Simulation summary

Formula, System, Theory, Remark, Result
the gas-phase reaction WCl5 + C6H5OH → W(OC6H5)Cl4 + HCl, "second reactant: a molecular model of a phenolic hydroxyl; surface modeled: an oxidised carbon mask, or a resist", PBE0-D3(BJ)//ωB97X-D3(BJ), not checked against measurements; strong spin-orbit coupling is left out, H(products) − H(reactants) at 298 K -23.5 kJ/mol
gas-phase reaction HfCpCl3 + SiH3OH → Hf(OSiH3)CpCl2 + HCl, "second reactant: a molecular model of a lone silanol, in its smallest model; surface modeled: silica", ωB97M-V//ωB97X-D3(BJ), not checked against measurements, "H(products) − H(reactants) at 298 K -2.5 kJ/mol; ΔG_rxn (100 °C, 1 bar) 5.8 kJ/mol; ΔG_rxn (200 °C, 1 bar) 8.9 kJ/mol; ΔG_rxn (300 °C, 1 bar) 11.9 kJ/mol; ΔG_rxn (400 °C, 1 bar) 15.1 kJ/mol"
exchange reaction WCl5(g) + Zn(C2H5)2(g) → W(C2H5)Cl4(g) + Zn(C2H5)Cl(g), -, r2SCAN-D4//ωB97X-D3(BJ), not checked against measurements; strong spin-orbit coupling is left out, H(products) − H(reactants) at 298 K -79.6 kJ/mol
exchange reaction GaF3(g) + Al(C2H5)3(g) → Ga(C2H5)F2(g) + Al(C2H5)2F(g), -, CCSD(T)//ωB97X-D3(BJ), not checked against measurements, H(products) − H(reactants) at 298 K -149.3 kJ/mol
the gas-phase reaction BCl2(OiPr) → BHCl2 + Me2CO, -, ωB97M-V//PBE0-D3(BJ), not checked against measurements, "molar enthalpy of reaction, Δ_rH_m, at 298 K 188.7 kJ/mol; Gibbs energy change on reaction at 298 K and 1 bar 136 kJ/mol; Gibbs energy change on reaction at 500 K and 1 bar 100 kJ/mol; Gibbs energy change on reaction at 700 K and 1 bar 65 kJ/mol"
the gas-phase reaction AsH3 + NH3 → AsH2(NH2) + H2, -, PBE0-D3(BJ), not checked against measurements, "molar enthalpy of reaction, Δ_rH_m, at 298 K 58.1 kJ/mol; reaction entropy at 298 K and 1 bar -12 J/(mol K)"
homogeneous gas-phase ligand metathesis HfF4 + SiH3N(CH3)2 → Hf(N(CH3)2)F3 + SiH3F, -, PBE0-D3(BJ)//ωB97X-D3(BJ), not checked against measurements, H(products) − H(reactants) at 298 K 24.9 kJ/mol
gas-phase reaction cyclo[CH2CH2CH2CH2CH2CH2CHCH] → cyclo[CH2CH2CH2CHCHCH2CHCH] + H2, -, optB88-vdW//PBE0-D3(BJ), not checked against measurements, 298 K enthalpy of reaction 93.4 kJ/mol
gas-phase oxidative-addition pathway from PtCl2(CO) + N2H4 to Pt(NH2)2Cl2(CO), -, ωB97M-V//ωB97X-D3(BJ), this method missed its lab check on transition metals' reaction enthalpies, "H(products) − H(reactants) at 298 K -25.2 kJ/mol; ΔG_rxn (100 °C, 1 bar) 36.2 kJ/mol; ΔG_rxn (200 °C, 1 bar) 52.3 kJ/mol; ΔG_rxn (300 °C, 1 bar) 68.1 kJ/mol; ΔG_rxn (400 °C, 1 bar) 83.5 kJ/mol"
the gas-phase reaction AlCl2(NMe2) → AlHCl2 + MeN=CH2, -, ωB97M(2)//PBE0-D3(BJ), not checked against measurements, "molar enthalpy of reaction, Δ_rH_m, at 298 K 184.4 kJ/mol"
gas-phase silyl group transfer between Ti(CH3)Cl3 and Si2H6 producing Ti(SiH3)(CH3)Cl2 and SiH3Cl, -, PBE0-D3(BJ)//ωB97X-D3(BJ), not checked against measurements, H(products) − H(reactants) at 298 K 99.2 kJ/mol
gas-phase reaction SiH2Me2 + H2O → SiHMe2(OH) + H2, -, CCSD(T)//PBE0-D3(BJ), -, "molar enthalpy of reaction, Δ_rH_m, at 298 K -87.2 kJ/mol"